vitreous Ta3N5, reaction Ta-N + H2 → Ta-H + H-N of one molecule with one Ta-N bond, one representative bond, d(Ta–N) = 2.18 Å, forming ∠Ta–N–Ta = 92° and 95°, attacked Ta bound to 6 N, leaving N to 3 Ta by PBE0-D3(BJ) on r2SCAN+rVV10 geometries (remark: a learned potential made the glass) => calculated gap of the cell at Γ (before the molecule comes) 3.05 eV, calculated gap of the cell at Γ (with the molecule beside it, before it reacts) 3.05 eV